r2SCAN meta-GGA run on Sc0.5Mg0.5B2 [P6/mmm, #191], disordered solid solution finished: mean nearest neighbour distances (Sc–B) = 2.51 Å, mean nearest neighbour distances (Mg–B) = 2.52 Å
r2SCAN meta-GGA run on CaCuAuSi2 [I-4m2, #119], (001) slab, top layer Si, then CuAu finished: work function = 4.68 eV
r²SCAN with HSE06 band edges run on ZnSiAsP [Cc, #9], substitutional O impurity at the As site, optimal growth conditions for forming the defect finished: formation energy with Fermi level at valence band top (charge +1) = 1.37 eV, formation energy with Fermi level at valence band top (charge -1) = 4.07 eV
HSE06 hybrid DFT run on sinoite (disilicon dinitride oxide), vacant N site paired with a substitutional B impurity at the Si site (remark: B_Si–v_N can rearrange into a lower defect; v_N(0) can rearrange into a lower defect; v_N can rearrange into a lower defect) finished: binding energy (positive if they attract) (Fermi level at mid-gap) = 2.80 eV, binding energy (positive if they attract) (between neutral defects) = 5.02 eV